Computed values

At the r²SCAN+rVV10 level, Rb3CuMg2Cl9 (C2/m, No. 12) shows an effective hole mass parallel to b of 0.98 mₑ.